DFT results

Formula & System & Theory & Remark & Core-level Cu 2p3/2 binding energy (from the Fermi level, calibrated to one measured line) [eV] & Core-level Cu 2p3/2 binding-energy shift (relative to the substrate's own line) [eV] & Initial-state part of the Cu 2p3/2 shift (relative to the substrate's own line) [eV] & Final-state (screening) part of the Cu 2p3/2 shift (relative to the substrate's own line) [eV] \\
\hline
bare Cu(111) & surface Cu atom (bonded to H and 9 Cu; level with the adsorbate-free surface's top heavy atom; one of 3 alike) beside reacted HBr (split into Br (on Cu) and H (on Cu)), coverage 1.14 per nm² & r2SCAN ΔSCF on r2SCAN+rVV10 geometries & other products may be lower & 932.70 & -0.10 & -0.15 & 0.05 \\